When F6GaRb2W in Fm-3m, no. 225 is calculated with HSE06, the calculated band gap is 3.44 eV. When C9H12O5 in P-1, no. 2 is calculated with r²SCAN+rVV10, the energy above hull is 192 meV/atom, the cohesive energy is 4.74 eV/atom and the density is 1.58 g/cm³. When Ruddlesden–Popper O7Ru2Sr3 in Ccce, no. 68 is calculated with r2SCAN, the site moments (Ru) is 1.12 μB. We ran r2SCAN on AlZn16Zr2 in R3m, no. 160 and found that its unscreened plasma energy of free electrons is 3.84 eV, its least unscreened plasma energy over polarisations is 3.66 eV, its lowest plasmon is 13.35 eV, its sunlight absorbed by an opaque piece is 41 %, its daylight through a 10 nm film is 15 % and its width of hyperbolic range is 0.00 eV.